DFT results

- KAgPdBr6 (R3): r2SCAN heat of formation -0.72 eV per atom
- manganese oxyhydroxide (Cm): r²SCAN+U+rVV10 maximum local moment m_max 3.31 Bohr magnetons, magnetic polarization J 0.00 T, energetic preference for ferromagnetism over the lowest-lying alternative ordering -33 meV per magnetic atom
- EuFeC₂ (Amm2): r2SCAN energetic preference for ferromagnetism over the lowest-lying alternative ordering -132 meV per magnetic atom
- NiTeO₄ (I4₁md): r²SCAN+U maximum local moment m_max 1.68 Bohr magnetons, magnetic polarization J 0.00 T